DFT results

Compound, Symmetry, Method, net magnetic moment μ [Bohr magnetons per atom]
Na3La2(BO3)3, C2, DFT (r2SCAN), 0.00
YPdZn, P-62m, DFT (r2SCAN), 0.00